Calculated properties

initially bare Al(100), after adsorbing 9.4 F per nm², 1.27 nm² cell; r2SCAN+rVV10 (remark: a rebuilt layer, which a real surface needn't reach; from a provisional projection); ICOHP_avg before modification (unbroken backbonds to Al neighbors, lifted surface Al coordinated to 5 added F) -2.57 eV; average ICOHP per intact back bond to Al on the modified surface (raised surface Al coordinated by 5 added F) -0.62 eV